Relaxed structures from a DFT study of C on O's site next to Nb on Zr's site in ZrO2 (P21/c)

They can include metastable forms and reference structures, such as a clean host or a free molecule. Learned potentials proposed many of the starting structures, and made any amorphous part.

A periodic cell (CNbO95Zr47, charge +3), relaxed in r2SCAN:
144
Lattice="-4.2817 -10.4501 -5.2588 4.2817 -10.4501 5.2588 -11.1779 5.2251 5.2588" pbc="T T T"
Zr -3.339 -10.21 -3.68
O -4.945 -9.092 -2.762
O -4.462 -11.796 -2.52
O -4.479 -6.555 -2.51
O -2.587 -4.238 -1.861
O -2.649 -14.857 -1.78
O -7.772 -9.584 -1.85
O -2.623 -9.566 -1.808
Zr -6.049 -10.658 -1.546
Zr -6.076 -5.456 -1.533
Zr -3.818 -13.287 -1.09
Zr -8.967 -8.071 -1.115
Zr -3.822 -8.034 -1.094
O -2.041 -17.56 -0.902
O -7.228 -12.174 -0.837
O -2.084 -12.209 -0.836
O -12.412 -6.955 -0.8
O -7.251 -6.957 -0.816
O -2.096 -6.928 -0.796
O -0.184 -19.649 -0.124
O -5.4 -14.434 -0.109
O -0.228 -14.402 -0.122
O -10.55 -9.18 -0.116
O -5.384 -9.179 -0.13
O -0.249 -9.186 -0.101
O -5.407 -3.966 -0.124
O -10.566 -3.949 -0.111
O -0.255 -3.936 -0.11
O -4.91 -11.72 0.101
O -10.073 -6.494 0.112
O -4.919 -6.488 0.118
O -3.021 -3.418 0.698
O -3.099 -13.927 0.825
O -8.201 -8.738 0.776
O -3.054 -8.691 0.82
O -13.366 -3.461 0.829
O -8.215 -3.515 0.793
Zr -1.35 -18.063 1.113
Zr -1.384 -12.854 1.084
Zr -6.473 -12.827 1.094
Zr -11.625 -7.628 1.109
Zr -6.494 -7.612 1.102
Zr -1.342 -7.598 1.106
Zr -11.623 -2.385 1.128
Zr -6.499 -2.404 1.095
Zr -1.301 -2.45 1.172
Zr -4.276 -15.458 1.537
Zr 0.9 -15.457 1.522
Zr 0.822 -10.267 1.482
Zr -9.394 -10.223 1.513
Zr -4.259 -10.218 1.508
Zr -9.406 -5.008 1.53
Zr -4.244 -4.98 1.502
Zr 0.912 -5.032 1.54
Zr -4.248 0.197 1.506
O -2.485 -0.874 1.724
O -2.523 -16.547 1.776
O -7.685 -11.343 1.827
O -2.546 -11.294 1.782
O -12.834 -6.105 1.816
O -2.517 -6.067 1.798
O -7.679 -0.9 1.831
O -7.714 -6.156 1.874
O -5.849 -14.325 2.52
O -0.694 -14.348 2.5
O -10.986 -9.133 2.517
O -5.828 -9.088 2.515
O -0.532 -9.106 2.548
O -10.982 -3.889 2.527
O -5.824 -3.878 2.499
O -0.671 -3.867 2.527
O -5.832 1.327 2.516
O -5.361 -17.022 2.74
O -10.494 -11.819 2.729
O -5.344 -11.78 2.737
O -0.311 -11.815 2.686
O -10.51 -6.583 2.747
O -5.341 -6.54 2.748
O -5.335 -1.344 2.725
O -0.217 -6.562 2.759
O -10.505 -1.352 2.761
O -8.703 -14.808 3.442
O -3.512 -14.803 3.425
O -8.613 -9.511 3.404
O -3.496 -9.545 3.432
O -8.643 -4.318 3.431
O -3.475 -4.302 3.385
O -8.638 0.845 3.46
Zr -6.928 -15.894 3.744
C 1.994 -11.552 3.689
Zr -12.077 -10.681 3.721
Zr -1.816 -10.678 3.73
Zr -6.904 -10.648 3.711
O 1.7 -10.102 3.678
Zr -12.076 -5.454 3.727
Zr -6.929 -5.432 3.74
Zr -1.793 -5.441 3.732
Zr -12.09 -0.212 3.732
Zr -6.902 -0.237 3.737
Zr -4.704 -13.288 4.15
Zr 0.363 -13.293 4.08
Zr -4.681 -8.036 4.146
Zr -4.677 -2.815 4.132
Zr -9.771 -13.211 4.164
Zr -9.839 -8.067 4.158
Zr 0.421 -8.008 4.225
Zr -9.847 -2.841 4.162
Zr -9.79 2.33 4.173
O -2.975 -12.187 4.438
O -8.103 -12.147 4.464
O -2.964 -6.943 4.457
O -8.127 -1.755 4.473
O -8.202 -6.819 4.626
O -6.28 -9.154 5.15
O -1.127 -9.196 5.147
O -6.241 -3.95 5.131
O -0.636 -11.734 5.344
O -11.015 3.947 5.336
O -10.957 -11.721 5.366
O -5.779 -11.706 5.375
O -10.949 -6.488 5.375
O -5.796 -6.503 5.393
O -0.607 -6.539 5.36
O -10.932 -1.273 5.388
O -5.781 -1.27 5.36
O -9.046 -8.772 6.022
O -3.912 -3.488 6.045
O -3.944 -8.718 6.077
O 1.201 -8.692 6.077
O -9.063 -3.609 6.143
O -9.101 1.737 6.091
Zr -7.333 -7.701 6.343
Zr -7.36 -2.394 6.342
Zr -2.217 -7.645 6.378
Zr -5.062 -4.99 6.735
Zr -5.102 -10.254 6.787
O -8.558 -11.331 7.1
O -3.39 -6.101 7.074
O -8.546 -0.884 7.064
O -8.744 -6.41 7.524
O -6.756 -3.928 7.738
O -6.665 -9.11 7.783
O -6.193 -6.552 8.024
Nb -7.406 -5.358 9.048

A periodic cell (CNbO95Zr47, charge -1), relaxed in r2SCAN:
144
Lattice="-4.2817 -10.4501 -5.2588 4.2817 -10.4501 5.2588 -11.1779 5.2251 5.2588" pbc="T T T"
Zr -3.376 -10.231 -3.726
O -4.96 -9.105 -2.743
O -4.485 -11.795 -2.511
O -4.474 -6.569 -2.513
O -2.625 -14.793 -1.818
O -7.792 -9.608 -1.814
O -2.629 -9.561 -1.812
O -2.633 -4.35 -1.806
Zr -6.068 -10.663 -1.527
Zr -6.055 -5.45 -1.532
Zr -3.815 -13.278 -1.106
Zr -3.821 -8.055 -1.1
Zr -8.998 -8.02 -1.095
O -2.084 -17.415 -0.824
O -7.237 -12.201 -0.816
O -2.093 -12.178 -0.8
O -7.197 -6.998 -0.846
O -2.089 -6.959 -0.814
O -12.427 -6.934 -0.813
O -0.243 -19.63 -0.116
O -5.39 -14.409 -0.123
O -0.241 -14.401 -0.114
O -10.548 -9.212 -0.112
O -5.388 -9.181 -0.112
O -0.236 -9.173 -0.132
O -5.397 -3.962 -0.115
O -0.254 -3.951 -0.12
O -10.574 -3.846 -0.126
O -4.915 -11.717 0.121
O -4.905 -6.491 0.122
C -9.978 -6.399 0.159
O -3.063 -13.935 0.806
O -8.189 -8.738 0.813
O -3.057 -8.716 0.816
O -8.232 -3.564 0.796
O -13.378 -3.479 0.825
O -3.071 -3.486 0.821
Zr -1.334 -18.069 1.1
Zr -6.488 -12.842 1.104
Zr -1.339 -12.841 1.109
Zr -11.595 -7.571 1.097
Zr -6.507 -7.61 1.096
Zr -1.327 -7.612 1.096
Zr -11.633 -2.393 1.101
Zr -6.508 -2.409 1.107
Zr -1.335 -2.393 1.102
Nb -9.449 -5.055 1.442
Zr -4.249 -15.459 1.514
Zr 0.904 -15.453 1.528
Zr -9.405 -10.223 1.524
Zr -4.254 -10.224 1.528
Zr 0.902 -10.228 1.528
Zr -4.257 -5.007 1.527
Zr 0.915 -4.992 1.512
Zr -4.254 0.222 1.538
O -2.511 -16.541 1.796
O -7.678 -11.336 1.82
O -2.531 -11.331 1.829
O -12.859 -6.117 1.848
O -7.706 -6.06 1.8
O -2.525 -6.102 1.81
O -7.693 -0.904 1.82
O -2.524 -0.876 1.805
O -5.814 -14.33 2.507
O -0.671 -14.327 2.515
O -10.963 -9.093 2.524
O -5.826 -9.101 2.511
O -0.677 -9.108 2.508
O -10.967 -3.932 2.464
O -5.833 -3.882 2.516
O -0.673 -3.882 2.509
O -5.844 1.342 2.51
O -5.333 -17.024 2.689
O -10.5 -11.792 2.748
O -5.349 -11.793 2.746
O -5.374 -6.565 2.74
O -0.195 -6.575 2.737
O -10.508 -1.368 2.742
O -5.356 -1.353 2.748
O -0.202 -11.792 2.758
O -10.489 -6.536 2.786
O -3.481 -14.789 3.417
O -8.646 -9.567 3.444
O -3.503 -9.572 3.447
O 1.649 -9.581 3.45
O -3.504 -4.356 3.444
O -8.648 0.871 3.435
O -8.662 -14.789 3.454
O -8.664 -4.366 3.473
Zr -12.073 -10.663 3.73
Zr -6.925 -10.668 3.735
Zr -1.778 -10.673 3.742
Zr -12.08 -5.445 3.735
Zr -6.948 -5.432 3.732
Zr -1.767 -5.447 3.723
Zr -12.076 -0.22 3.732
Zr -6.919 -0.224 3.738
Zr -6.884 -15.892 3.761
Zr -4.69 -13.293 4.145
Zr -9.824 -2.852 4.139
Zr -9.835 -13.285 4.158
Zr 0.461 -13.283 4.162
Zr -9.839 -8.053 4.157
Zr 0.466 -8.057 4.151
Zr -4.698 -8.05 4.152
Zr -4.69 -2.838 4.161
Zr -9.823 2.391 4.166
O 2.188 -12.187 4.442
O -8.104 -6.971 4.443
O -2.964 -6.959 4.437
O -8.109 -1.741 4.449
O -8.123 -12.164 4.455
O -2.97 -12.189 4.462
O -6.269 -9.17 5.139
O -1.109 -9.184 5.138
O -6.264 -3.958 5.147
O -10.943 -11.71 5.378
O -5.778 -11.694 5.373
O -0.647 -11.727 5.388
O -10.945 -6.491 5.392
O -5.782 -6.493 5.38
O -0.629 -6.493 5.351
O -10.935 -1.26 5.369
O -5.777 -1.282 5.381
O -10.947 3.96 5.379
O -9.087 1.719 6.05
O -9.091 -8.707 6.079
O -3.935 -8.723 6.063
O 1.212 -8.706 6.076
O -9.098 -3.479 6.086
O -3.93 -3.497 6.074
Zr -7.356 -7.616 6.364
Zr -2.208 -7.613 6.357
Zr -7.358 -2.394 6.368
Zr -5.122 -10.226 6.781
Zr -5.112 -5.011 6.802
O -8.548 -11.313 7.076
O -8.551 -6.098 7.071
O -3.402 -6.119 7.08
O -8.541 -0.872 7.074
O -6.696 -9.113 7.768
O -6.708 -3.881 7.774
O -6.231 -6.571 8.006
Zr -7.795 -5.446 8.994

A periodic cell (CNbO95Zr47, charge -2, net moment 1 μB), relaxed in r2SCAN:
144
Lattice="-4.2817 -10.4501 -5.2588 4.2817 -10.4501 5.2588 -11.1779 5.2251 5.2588" pbc="T T T"
Zr -3.373 -10.231 -3.722
O -4.964 -9.102 -2.746
O -4.489 -11.796 -2.509
O -4.47 -6.57 -2.513
O -2.626 -14.798 -1.817
O -7.792 -9.616 -1.822
O -2.645 -9.574 -1.798
O -2.636 -4.352 -1.802
Zr -6.078 -10.659 -1.527
Zr -6.055 -5.454 -1.528
Zr -3.814 -13.275 -1.106
Zr -3.823 -8.058 -1.097
Zr -9.017 -7.991 -1.079
O -2.081 -17.417 -0.83
O -7.237 -12.205 -0.814
O -2.095 -12.181 -0.8
O -7.185 -7 -0.846
O -2.083 -6.966 -0.816
O -12.465 -6.914 -0.806
O -0.243 -19.629 -0.118
O -5.388 -14.411 -0.126
O -0.244 -14.401 -0.116
O -10.556 -9.224 -0.107
O -5.375 -9.193 -0.114
O -0.241 -9.176 -0.108
O -5.392 -3.964 -0.118
O -0.263 -3.953 -0.118
O -10.597 -3.845 -0.138
O -4.914 -11.725 0.127
O -4.893 -6.493 0.123
C -9.98 -6.434 0.126
O -3.063 -13.931 0.807
O -8.164 -8.782 0.8
O -3.059 -8.708 0.827
O -13.383 -3.472 0.832
O -8.227 -3.518 0.791
O -3.073 -3.483 0.822
Zr -1.332 -18.069 1.099
Zr -6.485 -12.846 1.108
Zr -1.34 -12.839 1.108
Zr -11.576 -7.555 1.079
Zr -6.512 -7.604 1.101
Zr -1.327 -7.613 1.097
Zr -11.623 -2.396 1.109
Zr -6.526 -2.412 1.098
Zr -1.338 -2.392 1.104
Zr -4.249 -15.461 1.512
Zr 0.904 -15.454 1.529
Zr -9.4 -10.223 1.519
Zr -4.256 -10.226 1.529
Zr 0.898 -10.227 1.529
Nb -9.469 -5.043 1.487
Zr -4.262 -5.006 1.528
Zr 0.918 -4.988 1.51
Zr -4.258 0.226 1.546
O -2.503 -16.537 1.79
O -7.682 -11.355 1.832
O -2.524 -11.321 1.822
O -12.858 -6.106 1.849
O -7.678 -6.098 1.82
O -2.518 -6.092 1.804
O -7.684 -0.879 1.811
O -2.525 -0.876 1.8
O -5.805 -14.329 2.503
O -0.669 -14.325 2.513
O -10.957 -9.101 2.523
O -5.821 -9.101 2.516
O -0.677 -9.105 2.516
O -11.024 -3.879 2.53
O -5.834 -3.882 2.518
O -0.671 -3.881 2.509
O -5.856 1.346 2.511
O -5.32 -17.018 2.658
O -10.502 -11.799 2.748
O -5.345 -11.79 2.749
O -5.343 -6.564 2.749
O -0.194 -6.576 2.732
O -10.498 -1.344 2.743
O -0.2 -11.789 2.757
O -10.501 -6.55 2.799
O -5.356 -1.352 2.751
O -3.477 -14.796 3.416
O -8.639 -9.562 3.441
O 1.649 -9.58 3.449
O -3.499 -4.353 3.442
O -8.651 0.873 3.438
O -8.674 -14.789 3.455
O -3.501 -9.574 3.451
O -8.684 -4.382 3.461
Zr -12.069 -10.663 3.724
Zr -6.923 -10.673 3.737
Zr -1.773 -10.671 3.745
Zr -12.075 -5.441 3.732
Zr -6.948 -5.446 3.72
Zr -1.765 -5.445 3.718
Zr -12.077 -0.218 3.731
Zr -6.917 -0.221 3.736
Zr -6.868 -15.9 3.774
Zr -9.837 -2.849 4.138
Zr -9.831 -13.288 4.159
Zr -4.686 -13.301 4.157
Zr 0.457 -13.28 4.164
Zr -9.844 -8.058 4.153
Zr -4.695 -8.051 4.154
Zr 0.466 -8.055 4.152
Zr -4.694 -2.84 4.159
Zr -9.825 2.394 4.172
O -2.962 -12.188 4.443
O 2.188 -12.189 4.439
O -2.959 -6.959 4.433
O -8.105 -1.751 4.435
O -8.13 -12.156 4.463
O -8.115 -6.966 4.456
O -6.271 -9.169 5.142
O -1.109 -9.181 5.142
O -6.265 -3.962 5.144
O -0.623 -6.491 5.339
O -10.946 -11.706 5.378
O -5.778 -11.691 5.374
O -0.642 -11.723 5.382
O -10.946 -6.491 5.396
O -5.785 -6.496 5.379
O -10.932 -1.261 5.366
O -5.774 -1.289 5.381
O -10.956 3.963 5.382
O -9.093 -8.71 6.081
O -3.938 -8.713 6.065
O 1.213 -8.704 6.074
O -9.096 -3.483 6.079
O -3.928 -3.505 6.071
O -9.094 1.717 6.051
Zr -7.359 -7.614 6.365
Zr -2.205 -7.609 6.356
Zr -7.357 -2.399 6.362
Zr -5.122 -10.222 6.784
Zr -5.11 -5.013 6.806
O -8.547 -11.312 7.079
O -8.557 -6.099 7.075
O -3.406 -6.125 7.081
O -8.54 -0.875 7.068
O -6.702 -9.108 7.77
O -6.716 -3.884 7.769
O -6.238 -6.57 8.004
Zr -7.795 -5.446 8.994
